DFT results

Calculations on tin monoarsenide (space group I4mm, no. 107) with r2SCAN+rVV10 yield a lightness in the CIE L*a*b* color space of 83, a color coordinate a* of -3, a CIELAB yellow-blue coordinate b* of -4 and a C* of 5. With r2SCAN, we obtain for SrAu₂ZnIn intermetallic (space group I4̄m2, no. 119) a lightness in the CIE L*a*b* color space of 87, a color coordinate a* of 0.00, a CIELAB yellow-blue coordinate b* of 5 and a C* of 5. With r2SCAN, we obtain for ZrTaC (space group P3m1) a lightness in the CIE L*a*b* color space of 74, a color coordinate a* of 0.00, a CIELAB yellow-blue coordinate b* of 5 and a C* of 5. With r2SCAN, we obtain for ordered Hf₀.₅Zr₀.₅Nb₂ (space group F4̄3m, no. 216) a lightness in the CIE L*a*b* color space of 83, a color coordinate a* of 0.00, a CIELAB yellow-blue coordinate b* of -3 and a C* of 3.